Calculated properties

Q: What does rev-vdW-DF2 give for the reaction Ni(CH3N(CH3)CH2C(CH3)O)* → Ni* + CH3N(CH3)CH2C(CH3)O* on Ni/Si-terminated NiSi(010) (axes b < a < c) (remark: this method missed its lab check; the barrier may be too low, as DFT didn't follow the whole path)?
A: The reaction barrier measured from the adsorbed reactant is 0.67 eV.

Task: estimate the HSE06 ΔSCF on r2SCAN geometries result for a Zn atom (neighbours O at 1.97, 1.99 and 2.05 Å; H at 1.64 Å; nearest metal Zn at 2.83 Å; 1.64 Å from the defect) at interstitial H (charge -1; as H on metal; nearest metals Zn at 1.6 Å, In at 2.0 Å, In at 3.3 Å, In at 3.3 Å and Zn at 3.4 Å) in In-Ga-Zn oxide (amorphous, 5:1:6 metal atomic ratio) (remark: not checked against measurements; a learned potential made the glass; usually not the lowest form at this charge; without the cell's charged background, about 0.2 eV higher per unit of positive charge).
Answer: core-electron binding energy shift ΔCEBE of Zn 2p from the Zn mean in the defect-free film -0.33 eV

Task: estimate the rev-vdW-DF2 result for COOH/Ru(10-15) with 1.8 acac nm⁻² preadsorbed (1.69 nm² cell, acac: acetylacetonate) (remark: this method missed its lab check on clean surfaces).
Answer: energy of formation from H2O(g), CH4(g) and H2(g) 0.34 eV

Q: What does DD-PBE0 on HSE06 geometries give for the complex formed by Si incorporated on the B sublattice and a N-site vacancy in cubic BN (charge +1, spin 1/2, about Cs symmetry, nucleus: B with 4 N at 1.56 to 1.57 Å, 2.49 Å from the atom with the most spin, mean of 2 alike)?
A: The ¹¹B Fermi contact term A_iso is 8.33 MHz, the ¹¹B anisotropic hyperfine constant b (A∥ = a + 2b) is 1.35 MHz, the ¹¹B nuclear quadrupole coupling eQV_zz/h is 0.24 MHz and the local spin population from Voronoi analysis is 0.010 electrons.

Task: estimate the r2SCAN+rVV10 result for a surface Hf atom (bonded to 6 O, and to N of the adsorbate; 0.8 Å below the adsorbate-free surface's top heavy atom) beside the adsorbed product of the step SiH(NMe2)3 → SiH(NMe2)2* + NMe2* on bare (-111) surface of monoclinic HfO2 (θ = 0.76 nm⁻²) (remark: the product may have lower forms).
Answer: distance from Hf to its nearest bonded O neighbour 2.13 Å, longest Hf-O bond distance 2.37 Å and substrate–adsorbate bond distance d(Hf–N) 2.07 Å

Task: estimate the r2SCAN-D4/SMD//B3LYP-D4 result for the reaction in which H2PO4⁻ cleaves the Ti–N bond of Ti(OH)3-NHTi(OH)3, a model fragment of an oxidised titanium nitride surface, in an aqueous medium (3 additional explicit H₂O, etchant at 1 mol L⁻¹, path starting with binding of the new group at the metal center) (remark: this method missed its lab check; the change with temperature is unreliable; a lower path may exist; another path, with a much lower barrier, may be taken instead; the metal has fewer neighbors than in many solids, so may react far more easily than its film; the metal may hold too few waters; ωB97M-V's barriers on metals are below measured ones; forms with a further bridge, which can be much lower, were left out).
Answer: log10 of the reaction rate per bond in 1/s from the Eyring equation at 80 °C with 1 M etchant 8.5 and log10 of the reaction rate per bond in 1/s from the Eyring equation at 160 °C with 1 M etchant 9.6

Task: estimate the ωB97X-D3(BJ) result for gaseous Co(CO)2(NO)(PMe3)⁺ (doublet, cation of: dicarbonyl(nitrosyl)(trimethylphosphine)cobalt).
Answer: Co–C distance (center to ligand) 1.923 Å, distance between Co and N 1.734 Å, distance between Co and P 2.300 Å, C-Co-C bond angle 104 °, narrowest C–Co–N angle 126 ° and largest ∠C–Co–N 128 °

Task: estimate the r2SCAN-D4/SMD//B3LYP-D4 result for the reaction in water in which H2O2 oxidizes the Si–C bond of Si(OH)2F-CH3 (a molecular model of an organosilicate low-k material) (extra explicit H2O: 3, etchant: 1 mol/L, reaction type: multistep oxidation) (remark: this method missed its lab check; the change with temperature is unreliable).
Answer: log10 of the reaction rate per bond in 1/s from the Eyring equation at 80 °C with 1 M etchant -4.2

Q: What does harmonic transition-state theory on rev-vdW-DF2 give for the step Al(CH3)2Cl2* + ZrCl3* → Zr(CH3)Cl3* + Al(CH3)Cl2* on ZrAl3(110) (D0_23 structure, Al-terminated) (remark: this method missed its lab check on barriers; the saddle is only one stage's, and another may be higher; DFT didn't follow the whole path)?
A: The base-10 logarithm of the per-site forward rate constant in s⁻¹ at 200 °C and unit coverages is 5.0, the base-10 logarithm of the per-site forward rate constant in s⁻¹ at 300 °C and unit coverages is 6.2, the base-10 logarithm of the per-site forward rate constant in s⁻¹ at 400 °C and unit coverages is 7.0 and the log₁₀(k_−1/s⁻¹), reverse step, per site with θ = 1 for each reacting adsorbate, T = 300 °C is -0.6.

Q: What does HSE06 give for an O vacancy holding one H in amorphous In-Sb oxide (In:Sb = 5:1) (E_F = E_CBM, μ referenced to ½O2 and ½H2) (remark: a learned potential made the glass; not checked against measurements; some of its traps are shallow in r2SCAN, and may ionise in a larger cell)?
A: The SD of E_form over sites (charge state -1) is 0.25 eV.

Task: estimate the r2SCAN+rVV10 result for (B, La)-codoped w-AlN with B on 4.17% and La on 4.17% of cation sites (zero pressure, single Al44B2La2N48 SQS realization, uniform (no nucleation or domain walls) switching through the layered hexagonal structure) (remark: this method missed its lab check; real films switch at far lower fields).
Answer: E_c (intrinsic, max. path slope, forward) 35.1 MV/cm and theoretical intrinsic coercivity from the steepest slope of the polarization-reversal path, backward 37.4 MV/cm

Task: estimate the PBE0-D3(BJ) on r2SCAN+rVV10 geometries result for the reaction In-O + H2 → In-H + H-O of one molecule with one In-O bond in vitreous InGaZnO4 (site: one bond selected for low TS energy, length: 2.09 Å, attacked In neighbours: 5 O, leaving O neighbours: 1 Zn + 2 In, angles to the bond at O: 93°, 132°) (remark: the same calculation in r2SCAN+rVV10 missed its lab check on reaction energies; a learned potential made the glass; other bonds change too; the search is unsure in glasses with a metal; reducing the cations instead may be far more favourable; includes a lasting rearrangement of the glass).
Answer: reaction energy relative to the gas-phase molecule and the pristine glass (negative = exothermic) 0.04 eV

Q: What does r²SCAN give for Ag impurity in IrO2 (#136) (chemical potentials bounded by the elemental phases or spontaneous vacancy formation, competing compounds not considered) (remark: this method missed its lab check; this route is in doubt)?
A: The equilibrium activation energy Q for diffusion via Ir vacancies in the Ir-rich limit, measured from its lowest-energy site is 8.45 eV and the equilibrium activation energy for diffusion by the Ir vacancy mechanism, relative to its most stable site (O-rich limit) is 5.59 eV.

Q: What does rev-vdW-DF2 give for the band of the O-H stretch of weakly hydrogen-bonded OH bonded to Si (mixed with the O-H stretch of hydrogen-bonded OH bonded to Hf; one mode per cell) at the reacting site after the step O-HfBr3* + H2O → O-HfBr2(OH)* + HBr (earlier: HfBr4 binds at O-H and loses Br as HBr) on α-cristobalite SiO2(101) surface with 4.9 single silanol groups per nm² (simulation cell of 1.6 nm²) (remark: the product may have lower forms)?
A: The mean length of the bonds involved in the stretch is 0.983 Å.

Q: What does PBEsol on rescaled r2SCAN geometries give for an isolated 1.17 nm thick (111) slab of HfN (#225) (9 atomic layers thick, Hf-terminated top and bottom, current in the [1-21] direction at 300 K) (remark: not checked against measurements; functionals differ widely on its moments; another spin state competes)?
A: The width-normalized ballistic conductance is 14.4 G₀/nm, the conductance per unit cross-section in the ballistic limit is 0.957 ×10¹⁵ S/m², the ballistic conductance per unit area normalised by its bulk value is 0.815 and the conductivity ratio σ/σ_bulk assuming equal, constant relaxation times is 0.272.

Task: estimate the ωB97M-V//ωB97X-D3(BJ) result for gaseous Te(NH2)(NEt2) (name: amido(diethylamido)tellurium).
Answer: Te 5p AO contribution to the ionized MO (vertical ionization) 86 %, N 2p AO contribution to the ionized MO (vertical ionization) 7 % and root-mean-square (RMS) radius of the orbital from which the electron is removed in vertical ionization 1.7 Å

Task: estimate the r²SCAN result for an isolated [0001] nanowire with a diameter of 0.65 nm, made of Ta2N (#164) (Ta8N4 per period, 12 atoms in total) (remark: this method missed its lab check on elements' work functions; magnetic here, unlike the bulk, perhaps spuriously).
Answer: workfunction ϕ 3.74 eV

Task: estimate the DD-RSH-CAM result for a P interstitial in ordered AlSb0.75As0.25 (#215) (ordered phase of the alloy) (remark: the guest may have taken a host atom's site).
Answer: nearest-neighbour P–Al distance, charge state +3 2.44 Å

Task: estimate the HISS + one-dimensional multiphonon theory with HSE06 coupling result for Ag on Sn's site in rutile SnO2 (P42/mnm) (net spin 1 μB at charge 0 and 2 μB at charge -1) (remark: such values missed their lab check badly, and real capture can be far faster).
Answer: σ_n(T = 300 K) for direct multiphonon capture of an electron at a defect of charge 0 1.8e-20 cm²

Task: estimate the r2SCAN molecular dynamics result for one impact of a neutral 50 eV Ar atom on (2×1)-reconstructed silicon (100) surface with one bromine atom bonded to each dimer atom (incident 55° off normal, on a line 1.80 Å from Br 2.1 Å above the top and 1.84 Å from Br 2.1 Å above the top, slab at 0 K, depth measured down from the highest host atom, negative above it) (remark: one trajectory, not a mean).
Answer: ΔE_pot at 0.8 fs -0.02 eV, ΔE_pot at 5 fs -0.03 eV, ΔE_pot at 9.2 fs -0.03 eV, ΔE_pot at 13.4 fs -0.02 eV, ΔE_pot at 17.6 fs 0.10 eV and ΔE_pot at 21.8 fs 0.80 eV

Q: What does optB88-vdW//rev-vdW-DF2 give for CH3CH2OH(ad) → CH2CH2OH(ad) + H(ad) on EtCp/Mo(110) (EtCp precoverage 2.3 × 10¹⁴ cm⁻²) (A = 1.75 nm²) (remark: the same calculation in rev-vdW-DF2 missed its lab check on clean surfaces' barriers)?
A: The reaction barrier measured from the adsorbed reactant is 0.91 eV, the reverse barrier referenced to the products adsorbed separately is 0.92 eV and the apparent activation energy relative to the gas-phase reactant is 0.33 eV.

Q: What does r²SCAN give for an added F atom (bonded to 1 Ti at 2.12 Å and 2 Zr at 2.14 to 2.25 Å; 2.1 Å into the orthorhombic Hf0.5Zr0.5O2 from the electrode's outer plane that the polarization points away from) at interstitial F (2.1 Å into the orthorhombic Hf0.5Zr0.5O2 from the electrode's outer plane that the polarization points away from) in a stack of orthorhombic Hf0.5Zr0.5O2 between TiN(111) electrodes with 5.6 more O per nm² (remark: one small model of the interface; the oxide has a head-to-head domain wall)?
A: The ground-state Bader charge of F is -0.79 e and the core-hole-induced increase in on-site electron occupation for bands within about 1 eV of E_F is 0.00.

Q: What does harmonic transition-state theory on r2SCAN+rVV10//rev-vdW-DF2 give for the TaBr5* → TaBr4* + Br* step on Si-terminated TaSi2(10-12) at a N(CH3)2 precoverage of 3.9 nm⁻² (A = 1.53 nm²) (remark: the same calculation in rev-vdW-DF2 missed its lab check on clean surfaces' barriers; it may split as it lands; the surface itself rearranges; may be too fast, as any rise to the separated fragments isn't counted)?
A: The log10 of the rate constant of the forward reaction in s⁻¹ at 200 °C is 8.6, the log10 of the rate constant of the forward reaction in s⁻¹ at 300 °C is 9.3 and the log10 of the rate constant of the forward reaction in s⁻¹ at 400 °C is 9.8.

Q: What does RPBE//rev-vdW-DF2 give for H loss from SiHI* to give SiI* and H* on the Si-terminated (210) facet of HfSi (axis convention b < c < a)?
A: The reaction barrier measured from the adsorbed reactant is 0.48 eV.

Q: What does PBEsol on HSE06 geometries give for the complex formed by Be incorporated on the Al sublattice and a H interstitial in AlN (charge -1, spin 1/2, about Cs symmetry, nucleus: Be with 4 N at 1.81 to 1.86 Å, part of the defect, 2.37 Å from the atom with the most spin) (remark: this charge is never the stable one)?
A: The isotropic hyperfine coupling constant for ⁹Be is -1.07 MHz, the axial component b of the beryllium-9 hyperfine tensor (A∥ = A_iso + 2b) is -0.43 MHz, the e²qQ/h (⁹Be) is -0.12 MHz and the local spin population from Voronoi analysis is 0.003 electrons.

Task: estimate the binary-encounter-Bethe (BEB) theory on G0W0 levels//ωB97X-D3(BJ) result for gaseous SnMe3(Me-amd) (name: (N,N'-dimethylacetamidinato)trimethyltin) (remark: not checked against measurements).
Answer: total electron impact ionisation cross-section at 50 eV 29.3 Å², total electron impact ionisation cross-section at 70 eV 30.5 Å², total electron impact ionisation cross-section at 100 eV 29.3 Å², total electron impact ionisation cross-section at 200 eV 22.9 Å², total electron impact ionisation cross-section at 500 eV 13.2 Å² and total electron impact ionisation cross-section at 1000 eV 7.95 Å²

Task: estimate the r²SCAN result for an O atom (bonded to 1 In and 3 Zn; 3.15 Å from the defect) at an O vacancy (charge +2; the missing O was bonded to 1 In and 3 Zn; nearest metals Zn at 2.2 Å, Zn at 2.4 Å, Zn at 2.4 Å, In at 2.6 Å and Zn at 3.1 Å) in amorphous In-Zn-O with In:Zn = 1:3 (remark: such values missed their lab check; a learned potential made the glass).
Answer: ¹⁷O QCC (C_Q) 2.70 MHz and η_Q 0.85

Task: estimate the ωB97X-V result for the activated complex through which MoF5 and SiH2Cl2 exchange ligands in the gas phase to form MoHF4 and SiHCl2F (reaction path with 2S+1 = 2).
Answer: r(Si–F) for the bond being formed 1.84 Å and Mayer's bond order for the nascent silicon-fluorine bond 0.58

Task: estimate the HISS result for O-deficient site (V_O) with 2 H added, close to the a-ZrO2/a-Al2O3 interface (distance from interface 1 into the amorphous Al2O3: 0.1 Å) (remark: one site in one model; a metastable level in HSE06; the glass itself may hold the carrier; the same calculation in HSE06 missed its lab check).
Answer: defect level (+2/+1) above E_V of a-ZrO2 4.95 eV

Task: estimate the r2SCAN+rVV10 result for the reaction AlMe3 → AlMe2* + Me* (dissociative adsorption) on clean (111) surface of Ag (surface supercell of 1.15 nm²) (remark: this method missed its lab check on barriers).
Answer: ΔE‡ (from the adsorbed state) 0.85 eV, saddle-point energy relative to the separated reactants -0.06 eV, reverse activation energy 0.00 eV and ΔE‡_overall, largest rise from any state to a subsequent one 0.85 eV

Q: What does RPBE on rescaled rev-vdW-DF2 geometries give for subsurface N interstitial in Si-terminated C49-TiSi2(021) (axes a < c < b, the most weakly bound atom of an adsorbed layer of 4.9 N atoms/nm² (4 per cell), with the others left on the surface, most stable site up to 2.37 Å deep) (remark: the same calculation in rev-vdW-DF2 missed its lab check on pure metals; the real surface would probably be partly covered by its own adatoms)?
A: The energy with respect to surface-adsorbed N is 0.76 eV.

Q: What does rev-vdW-DF2 give for the reaction AlH2(iPr-amd)* → AlH(iPr-amd)* + H* on Al/Cu-terminated η2-CuAl(001) (axes b < c < a) (iPr-amd: N,N'-diisopropylacetamidinate) (remark: this method puts whole depositions too far uphill)?
A: The reaction energy at infinite separation of the adsorbed species is -0.08 eV.